Task: estimate the r²SCAN+rVV10 result for a surface Mo atom (bonded to 10 Mo, and to C and Ga of the adsorbate; 0.1 Å above the adsorbate-free surface's top heavy atom) beside reacted GaMe3 (split into CH3Ga (on Mo) and 2 × CH3 (on Mo)) on bare Mo(110) (coverage 0.89 per nm²) (remark: other products may be lower).
Answer: shortest Mo–Mo bond 2.70 Å, largest bond length d(Mo–Mo) 3.18 Å, bond length between surface Mo and adsorbate C 2.47 Å and bond length between surface Mo and adsorbate Ga 3.09 Å